DFT results

InAlAs2 [Amm2], Pb substituting for In (8-fold site), 1 in 12 by DFT (r2SCAN) => electronic density of states near the Fermi level (within about 0.4 eV) 0.284 states/eV per atom
hexagonal CuNiSr$_2$Sb$_2$ [P$\bar{6}$m2, hexagonal], neutral nickel vacancy ($\mathrm{V_{Ni}}$), 24-atom simulation cell, with respect to the elemental phases by DFT (PBEsol) => E$_{form}$ 0.1 eV
Ga2AlAs3 [C2], Si substituting for As (site 2 of 3), 1 in 24 by DFT (r2SCAN) => lattice constant a 12.68 Å, b 5.678 Å, unit-cell parameter c 8.000 Å, average nearest-neighbor distance at the 4-coordinate dopant site 2.395 Å, change in cell volume per atom -0.054 %
monoclinic GaAl$_2$Li$_3$O$_6$ [C2/m, monoclinic] by AK13 => average electronic part of the relative permittivity 2.960, polarization-averaged long-wavelength refractive index 1.720